crystal	system	functional	remark	Zn 2p core-level binding energy shift relative to the Zn average in the defect-free film [eV]
a-InGaZnO (In:Ga:Zn = 1:2:1)	Zn atom (neighbours O at 1.86, 1.96, 1.97 and 2.11 Å; nearest metal Zn at 2.68 Å; 3.55 Å from the defect) at interstitial H (charge +1; as a hydroxyl; nearest metals Ga at 2.3 Å, In at 2.6 Å, Ga at 2.8 Å, Ga at 2.8 Å and Ga at 2.9 Å)	HSE06 ΔSCF on r2SCAN geometries	not checked against measurements; a learned potential made the glass; without the cell's charged background, about 0.2 eV higher per unit of positive charge	0.57
amorphous oxide of Ga and Zn in the atomic ratio 1:5	Zn atom (with a share of the trapped electrons; neighbours O at 1.95, 1.99 and 1.99 Å; nearest metal Zn at 2.38 Å; 2.07 Å from the defect) at an O vacancy (charge 0; the missing O was bonded to 5 Zn; nearest metals Zn at 1.9 Å, Zn at 2.0 Å, Zn at 2.1 Å, Zn at 2.4 Å and Zn at 2.6 Å)	HSE06 ΔSCF on r2SCAN geometries	not checked against measurements; a learned potential made the glass	-0.12
a-InGaZnO (In:Ga:Zn = 1:3:6)	Zn atom (with a share of the trapped electrons; neighbours O at 1.96, 2.07 and 2.26 Å; nearest metal Zn at 2.45 Å; 1.64 Å from the defect) at an O vacancy (charge 0; the missing O was bonded to 4 Zn; nearest metals Zn at 1.6 Å, Zn at 1.8 Å, Zn at 1.8 Å, Zn at 2.9 Å and Zn at 3.1 Å)	HSE06 ΔSCF on r2SCAN geometries	not checked against measurements; a learned potential made the glass	0.40
a-InGaZnO (In:Ga:Zn = 1:1:2)	Zn atom (with a share of the trapped electrons; neighbours O at 1.95, 2.00 and 2.13 Å; nearest metal Zn at 2.49 Å; 1.78 Å from the defect) at an O vacancy (charge 0; the missing O was bonded to 1 In, 1 Ga and 2 Zn; nearest metals Zn at 1.8 Å, In at 1.9 Å, Zn at 1.9 Å, Ga at 2.5 Å and Zn at 3.4 Å)	HSE06 ΔSCF on r2SCAN geometries	not checked against measurements; a learned potential made the glass	0.06
amorphous oxide of In and Zn in the atomic ratio 1:2	Zn atom (neighbours O at 1.89, 1.90, 2.07 and 2.12 Å; nearest metal Zn at 2.89 Å; 2.42 Å from the defect) at interstitial H (charge +1; as a hydroxyl; nearest metals Zn at 2.4 Å, Zn at 2.5 Å, In at 2.7 Å, In at 2.7 Å and Zn at 3.0 Å)	LAK ΔSCF on r2SCAN geometries	not checked against measurements; a learned potential made the glass; without the cell's charged background, about 0.2 eV higher per unit of positive charge	0.53
amorphous oxide of Ga and Zn in the atomic ratio 1:1	Zn atom (neighbours O at 1.91, 2.00 and 2.12 Å; H at 1.58 Å; nearest metal Zn at 2.92 Å; 1.58 Å from the defect) at an O vacancy with one H 2.2 Å away (charge -1; as H on metal; the missing O was bonded to 1 Ga and 3 Zn; the metals nearest to the vacant site are Zn at 1.5 Å, Zn at 1.9 Å, Zn at 2.1 Å, Ga at 2.3 Å and Ga at 3.4 Å)	LAK ΔSCF on r2SCAN geometries	not checked against measurements; a learned potential made the glass; the structure isn't a minimum in HSE06; metals trap two of the electrons; without the cell's charged background, about 0.2 eV higher per unit of positive charge	-0.17